First-principles data

BEEF-vdW gives W3MoS4O4 in Pm a calculated band gap of 0.84 eV.
rev-vdW-DF2 predicts that Cd2 La1 Pt2 in I4/mmm has an electronic density of states near the Fermi level (within about 0.2 eV) of 0.486 states/eV per atom.
PET-MAD-S 1.6 (machine-learned potential) gives Ag1 As1 La1 in P63/mmc a lowest Γ-point phonon frequency excluding acoustic modes (imaginary reported as negative) of 49.98 cm⁻¹.
PBEsol predicts that C4 Ti1 W3 in Pmm2 has a λ of 0.810 and a 300 K electron mean free path of 2.803 nm.
PET-OMat-S (machine-learned potential) predicts that Fe2 Pd1 in Fd-3m has a lowest Γ-point phonon frequency excluding acoustic modes (imaginary reported as negative) of 103.2 cm⁻¹.
LDA gives Pb2HgSeTe2 in Imm2 a formation energy per atom of -0.27 eV/atom.
HSE06 predicts that C1 Ge3 in P3m1 (-2.4% biaxial strain in the (10-10) plane, other dimensions held) has a calculated band gap of 0.00 eV.
LDA predicts that LaNi3Cu2 in P6/mmm has an electronic density of states near the Fermi level (within about 0.2 eV) of 0.573 states/eV per atom.
vdW-DF3-opt1 gives Ga2 Se2 Sr1 Te2 in Cccm a formation energy per atom of -0.91 eV/atom.
RPA@r2SCAN predicts that Cu1 Ir2 Nb1 in P4/mmm has a formation energy per atom of -0.36 eV/atom.
r2SCAN+SOC predicts that Ti3Pt in Pm-3n (at 1.5 GPa) has an electronic density of states near the Fermi level (within about 0.2 eV) of 1.165 states/eV per atom.
PBEsol gives Ga2 Sc1 Sr1 Zn2 in P-3m1 an elastic modulus C33 of 89.62 GPa, an elastic modulus C44 of 35.39 GPa, a Poisson's ratio (Voigt–Reuss–Hill average) of 0.204, a polycrystalline longitudinal sound velocity of 4.729 km s⁻¹, a polycrystalline shear wave velocity of 2.885 km s⁻¹ and an elastic-constant Debye temperature T_D of 347.7 K.
PBEsol gives Li2TlPO4 in I-42m a formation energy per atom of -2.05 eV/atom.
r2SCAN gives Ca1 Cd2 K2 Te4 in C2/m a formation energy per atom of -1.13 eV/atom.
r2SCAN predicts that Ni1 Si1 Zr4 in I422 has a 300 K lattice-scattering resistivity in the basal plane of 119.5 μΩ·cm, a ρ_ph(300 K) along c of 74.73 μΩ·cm, a λ of 0.718 and a 300 K electron mean free path of 1.778 nm.
r2SCAN+rVV10 gives Cd2 K2 O1 Se2 in C2/m (+1.5% biaxial strain in the (010) plane) a calculated lowest direct bandgap of 1.742 eV.
WC gives Mo1 P1 Ru1 in P-62m (remark: doubtful: the average over energy may be far from the value at the Fermi level itself, and can even change the other way) an electronic density of states near the Fermi level (within about 0.2 eV) of 0.942 states/eV per atom.
PBEsol predicts that Ca2Al2Se5 in Ima2 (remark: doubtful) has a mean electronic dielectric constant ε_∞ of 7.097 and a mean long-wavelength refractive index of 2.664.
r2SCAN predicts that Al4 In1 N5 in R-3m has a formation energy per atom of -1.09 eV/atom.
r2SCAN gives Br1 In2 S4 Sc1 in C2/m a harmonic average of the effective mass of holes over crystal directions of 0.611 m₀.
PBEsol gives Cu1 Ru5 in P-6m2 an elastic modulus C33 of 521.8 GPa, an elastic modulus C44 of 115.5 GPa, an intraband plasma frequency ω_p (isotropic average) of 6.688 eV, a ħω_p,ab of 7.460 eV, a Drude plasma energy ħω_p along the c axis of 4.786 eV and a direction-averaged resistivity scaling figure of merit (ρ_0λ) of 6.014 10⁻¹⁶ Ω m².
HSE06 predicts that ScZrCo2 in Cmmm has a calculated band gap of 0.00 eV.
rVV10+SOC gives MgThN2 in Pmmn a formation energy per atom of -1.33 eV/atom.
r2SCAN predicts that tantalum(V) oxide (Ta2O5) in Pmmn (+1.5% uniaxial strain along [010]) has an a-axis length of 3.809 Å, a unit-cell parameter b of 13.20 Å, a lattice parameter c of 3.865 Å, a calculated density of 7.554 g/cm3, an average nearest-neighbour interatomic distance of 1.916 Å and a shortest O–X distance (X in the first shell) of 1.884 Å. In the lab, unstrained Ta2O5 (orthorhombic) shows a density of 8 g/cm³.
TM gives VNi5 in P4/mmm an electronic density of states near the Fermi level (within about 0.2 eV) of 1.264 states/eV per atom, a spin polarisation near the Fermi level of -46.06 % and a maximum spin magnetic moment on a single atom of 0.717 Bohr magnetons.
HSE06 predicts that Ag1 Cu1 Hf1 Se3 in Cmcm (on the lattice of InCuHfSe3) has a calculated band gap of 0.79 eV.
r2SCAN gives Mn2 Ni9 Sn1 in P-3m1 an electronic density of states near the Fermi level (within about 0.4 eV) of 0.617 states/eV per atom, a spin polarisation near the Fermi level of -30.69 % and a maximum spin magnetic moment on a single atom of 3.656 Bohr magnetons.
HSE06 predicts that Br2 Ca1 H4 S2 in C2/m has a mean atomic volume of 23.5 Å^3/atom.
rVV10 gives Pt3S2Se4 in Cm an electronic density of states near the Fermi level (within about 0.4 eV) of 0.244 states/eV per atom, a Hill shear modulus of 32.04 GPa, a Hill Young's modulus E_H of 79.76 GPa and a Poisson's ratio (Voigt–Reuss–Hill average) of 0.245.
vdW-DF-cx predicts that Co2 P2 Y1 in I4/mmm has an electronic density of states near the Fermi level (within about 0.2 eV) of 0.483 states/eV per atom, a spin polarisation near the Fermi level of -9.66 % and a maximum spin magnetic moment on a single atom of 0.637 Bohr magnetons.
HSE06 predicts that Ga3 In1 P4 in Pmm2 has a calculated band gap of 2.17 eV.
HSE06+D3 gives hafnium diselenide (HfSe2) in R-3m (at 4 GPa) an a-axis length of 3.668 Å, a lattice parameter c of 18.03 Å, a calculated density of 7.978 g/cm3, an average nearest-neighbour interatomic distance of 2.634 Å, a shortest Se–X distance (X in the first shell) of 2.634 Å and a d_max from Se to its first coordination shell of 2.634 Å. In the lab, HfSe2 (P-3m1) at ambient pressure shows a density of 7.46 g/cm³.